Computed values

formula, space group, case, theory, remark, result
lanthanum yttriate (LaYO₃), Ibca, p-type carriers, r2SCAN + spin-orbit coupling, "The holes are so heavy that they may hop rather than move in bands, which the calculation assumes", "S (300 K, doping 1e+18 cm⁻³) 722 μV K⁻¹; S (300 K, doping 1e+19 cm⁻³) 524 μV K⁻¹; S (300 K, doping 1e+20 cm⁻³) 327 μV K⁻¹; S (300 K, doping 1e+21 cm⁻³) 139 μV K⁻¹"
SiTe, Cm, holes, HSE06 + spin-orbit coupling, -, "S (900 K, doping 1e+18 cm⁻³) 305 μV K⁻¹; S (900 K, doping 1e+19 cm⁻³) 480 μV K⁻¹; S (900 K, doping 1e+20 cm⁻³) 292 μV K⁻¹; S (900 K, doping 1e+21 cm⁻³) 116 μV K⁻¹"
SrLaCuTeS₂, Cmcm, -, r2SCAN+rVV10 and r2SCAN, -, frequency of the most intense IR-active phonon 200 cm-1; I_IR of the strongest band 725 km/mol; sum of infrared (IR) band intensities 1824 km/mol; highest LO frequency of the IR-active modes 290 cm-1
MgGaAlTe₃Se, P1, -, r2SCAN+rVV10 and r2SCAN, signs depend on the cell's orientation, piezoelectric charge constant (d31) -0.8 pC/N; piezoelectric charge constant (d32) 0.9 pC/N; piezoelectric charge constant (d33) 0.0 pC/N; piezoelectric charge constant (d34) -1.1 pC/N; piezoelectric charge constant (d35) -0.8 pC/N; piezoelectric charge constant (d36) 5.9 pC/N
NaCaVO4, Cmcm, -, DFT (r2SCAN), -, highest LO frequency of the IR-active modes 960 cm-1
BaCe2O4, Pnma, -, r2SCAN+U, -, root-mean-square displacement of Ba along one axis at 0 K 0.038 Å; root-mean-square displacement of Ce along one axis at 0 K 0.033 Å; root-mean-square displacement of O along one axis at 0 K 0.064 Å
Mn3O4, I41/amd, -, r2SCAN+U, -, mean linear expansion coefficient α at 1000 K 8.8 10⁻⁶/K
ScH3, Fm-3m, electrons, r2SCAN + spin-orbit coupling, "The undoped crystal's own electrons and holes change the coefficient by 10 μV/K or more up to 10²¹ per cm³ at 300 K, up to 10²¹ at 600 K and up to 10²¹ at 900 K, and the second set's often at heavier doping and lower temperature too. Those values hang on the overlap, and on giving electrons and holes the same relaxation time. r2SCAN can close a real gap. HSE06 gives these bands no gap", maximum power factor divided by relaxation time at 300 K 1.5 ×10¹⁰ W/(m K² s); maximum power factor divided by relaxation time at 600 K 4.9 ×10¹⁰ W/(m K² s); maximum power factor divided by relaxation time at 900 K 7.2 ×10¹⁰ W/(m K² s)
La₂Ru₃RhGe₄, P4̄m2, -, DFT (r2SCAN), -, ω_p 3.7 eV; RMS Fermi speed 0.49 ×10⁶ m/s; D(E_F) including both spins 0.40 per eV per atom; electron–phonon mass-enhancement parameter λ 0.28; electron-phonon coupling parameter for transport 0.29; phonon energy at which the cumulative transport electron-phonon coupling reaches half its total 13 meV
Sr₃CdIrO₆, R3̄c, -, DFT (r2SCAN), -, square root of the c-axis mean-square displacement (MSD) of O at 298 K 0.083 Å; u_rms of O perpendicular to c at 298 K 0.086 Å
Cs2S3, Cmc21, holes, r2SCAN + spin-orbit coupling, "The undoped crystal's own electrons and holes change the coefficient by 10 μV/K or more up to 10¹⁸ per cm³ at 900 K, and the second set's often at heavier doping and lower temperature too. Those values hang on the gap, and on giving electrons and holes the same relaxation time. r2SCAN usually makes a gap too narrow. HSE06 gives these bands a gap of 2.41 eV; The holes are so heavy that they may hop rather than move in bands, which the calculation assumes", "S (300 K, doping 1e+18 cm⁻³) 708 μV K⁻¹; S (300 K, doping 1e+19 cm⁻³) 510 μV K⁻¹; S (300 K, doping 1e+20 cm⁻³) 313 μV K⁻¹; S (300 K, doping 1e+21 cm⁻³) 126 μV K⁻¹"
Ba2SnSe2S2, P21/m, -, r2SCAN+rVV10, -, vibrational free energy F_vib at T = 50 K 24 meV/atom; vibrational free energy F_vib at T = 100 K 18 meV/atom; vibrational free energy F_vib at T = 200 K -9 meV/atom; vibrational free energy F_vib at T = 298 K -46 meV/atom; vibrational free energy F_vib at T = 600 K -205 meV/atom; vibrational free energy F_vib at T = 1000 K -474 meV/atom
BaSc₂(P₂O₇)₂, P1̄, temperature: 300 K, DFT (r2SCAN), -, median mean free path of heat carriers 7.6 nm; v_median of heat-carrying phonons 2.5 km s⁻¹; median lifetime of the phonons responsible for heat conduction 3.6 ps
NdOF, Pnma, at 300 K, DFT (r2SCAN), -, phononic part of the thermal conductivity 2.3 W m-1 K-1; lattice thermal conductivity without isotope scattering 2.3 W m-1 K-1; κ_L at 100 nm grain size 2.0 W m-1 K-1; lattice thermal diffusivity α_L 0.90 mm²/s; isochoric heat capacity Cv 2.54 MJ/(m³ K); heat-capacity-weighted anharmonic linewidth-to-frequency ratio in percent 3.9
Ag₂GeP₂, I4̄2d, p-type carriers, r2SCAN + spin-orbit coupling, "The undoped crystal's own electrons and holes change the coefficient by 10 μV/K or more up to 10¹⁹ per cm³ at 300 K, up to 10¹⁹ at 600 K and up to 10²⁰ at 900 K, and the second set's often at heavier doping and lower temperature too. Those values, of which some even have their sign reversed, hang on the overlap, and on giving electrons and holes the same relaxation time. r2SCAN can close a real gap. HSE06 gives these bands a gap of 0.19 eV", "S (600 K, doping 1e+18 cm⁻³) -3 μV K⁻¹; S (600 K, doping 1e+19 cm⁻³) 37 μV K⁻¹; S (600 K, doping 1e+20 cm⁻³) 69 μV K⁻¹"
BaPtO₂, Cmcm, -, r2SCAN + spin-orbit coupling, "The undoped crystal's own electrons and holes change the coefficient by 10 μV/K or more up to 10¹⁸ per cm³ at 900 K, and the second set's often at heavier doping and lower temperature too. Those values hang on the gap, and on giving electrons and holes the same relaxation time. r2SCAN usually makes a gap too narrow. HSE06 gives these bands a gap of 1.85 eV", intrinsic a-axis thermopower at 600 K -944 μV K⁻¹; intrinsic a-axis thermopower at 900 K -680 μV K⁻¹; intrinsic Seebeck coefficient along the b axis at 600 K -968 μV K⁻¹; intrinsic Seebeck coefficient along the b axis at 900 K -702 μV K⁻¹; undoped thermopower at 600 K with ∇T along c 178 μV K⁻¹; undoped thermopower at 900 K with ∇T along c 171 μV K⁻¹
Sr2ZnRuO6, C2/m, -, DFT (r2SCAN), has imaginary modes, most negative phonon frequency -44 cm-1
BaSrAuAs, F-43m, -, r2SCAN+rVV10 and r2SCAN, signs depend on the cell's orientation, piezoelectric modulus e14 -0.10 C/m2
cadmium diarsenide (CdAs₂), I4₁22, n-type carriers, r2SCAN + spin-orbit coupling, "The undoped crystal's own electrons and holes change the coefficient by 10 μV/K or more up to 10¹⁸ per cm³ at 900 K, and the second set's often at heavier doping and lower temperature too. Those values hang on the gap, and on giving electrons and holes the same relaxation time. r2SCAN usually makes a gap too narrow. HSE06 gives these bands a gap of 0.93 eV", maximum power factor divided by relaxation time at 300 K 4.9 ×10¹⁰ W/(m K² s); maximum power factor divided by relaxation time at 600 K 15 ×10¹⁰ W/(m K² s); maximum power factor divided by relaxation time at 900 K 28 ×10¹⁰ W/(m K² s)
Hg₂CdSeS₂, Cmc2₁, p-type carriers, r2SCAN + spin-orbit coupling, "The undoped crystal's own electrons and holes change the coefficient by 10 μV/K or more up to 10¹⁹ per cm³ at 600 K and up to 10²⁰ at 900 K, and the second set's often at heavier doping and lower temperature too. Those values, of which some even have their sign reversed, hang on the gap, and on giving electrons and holes the same relaxation time. r2SCAN usually makes a gap too narrow. HSE06 gives these bands a gap of 0.79 eV", "S (900 K, doping 1e+18 cm⁻³) -128 μV K⁻¹; S (900 K, doping 1e+19 cm⁻³) 66 μV K⁻¹; S (900 K, doping 1e+20 cm⁻³) 307 μV K⁻¹; S (900 K, doping 1e+21 cm⁻³) 142 μV K⁻¹"
Sr₂Cr₃O₈, P1̄, temperature: 300 K, r2SCAN+U, -, lattice thermal conductivity along the a axis 8.4 W m-1 K-1; b-axis lattice thermal conductivity 7.1 W m-1 K-1; c-axis lattice thermal conductivity 7.2 W m-1 K-1
CaNiIn₂, Cmcm, -, DFT (r2SCAN), -, maximum phonon wavenumber 198 cm-1; average phonon wavenumber 130 cm-1; Debye temperature from the mean phonon frequency 249 K; widest phononic band gap 0 cm-1; ZPVE 24.2 meV/atom; mass-specific isochoric heat capacity at 298 K 0.293 kJ/(kg K)
SrCaAs₂O₇, P1̄, -, DFT (r2SCAN), without LO-TO splitting, highest optical phonon frequency at Γ 907 cm-1
barium ditelluride (BaTe₂), I4/mcm, -, DFT (r2SCAN), -, hole Fröhlich mass 0.46 m_0; electron Fröhlich mass 0.56 m_0